Computed values

Cs3Li2I5 (Imm2) | PBEsol | effective mass of electrons 0.29 m_0
Al5P2AsSb2 (R3m) | optB86b-vdW | effective mass of electrons 0.36 m_0
NaLiCl2 (I-42d) | TASK | effective mass of electrons 0.55 m_0
CuAu-ordered copper gallium sulfide | mBEEF | effective mass of electrons 0.19 m_0 [lab value: CuGaS2 (I-42d): electron mass = 0.13 m_e (phase-shift-difference)]
Mg2Ge4Te2SSe3 (Cm) | r2SCAN | effective mass of electrons 0.28 m_0
LuScCs2S4 (P-3m1) | TM | effective mass of electrons 0.54 m_0
BiCa4Te2Cl (I4/mmm) | AK13 | effective mass of electrons 0.52 m_0
FrAlS2 (C2/c) | PBEsol | effective mass of electrons 0.28 m_0
NaIn2I3 (Immm) | LDA (VWN) | effective mass of electrons 0.37 m_0
K2GeCl6 (I4/m) | r2SCAN | effective mass of electrons 0.55 m_0
HgBa2O2Br2 (C2/m) | MN15-L | effective mass of electrons 0.54 m_0
Bi2Sr2O2S3 (C2/m) | r2SCAN | effective mass of electrons 0.42 m_0
lithium orthoniobate (Li3NbO4) (Imm2) | BLYP | effective mass of electrons 0.70 m_0
AlGaInP3 (Pmm2) | PBEsol (remark: doubtful) | effective mass of electrons 0.24 m_0
Mg6GeO8 (Fm-3m) | BLYP+D3 | effective mass of electrons 0.37 m_0
Sn2Ge2S2TeSe (Pm) | rVV10 (remark: doubtful) | effective mass of electrons 0.33 m_0
LiInO2 (P3m1) | WC | effective mass of electrons 0.33 m_0
KScTe2 (P-3m1) | r2SCAN (remark: doubtful) | effective mass of electrons 0.79 m_0
Cd4MgS3Te2 (I-4m2) | r2SCAN | effective mass of electrons 0.16 m_0
AlGaMgSe2STe (P1) | r2SCAN | effective mass of electrons 0.26 m_0
HfBaAs2O8 (C2/m) | r2SCAN (remark: doubtful) | effective mass of electrons 0.50 m_0
Fr2SbIBr4 (I4mm) | r²SCAN+SOC (remark: doubtful) | effective mass of electrons 2.29 m_0
half-Heusler IrTiAs | LDA | effective mass of electrons 0.57 m_0
ZrAl2MgO6 (P-3m1) | TM (remark: doubtful) | effective mass of electrons 3.67 m_0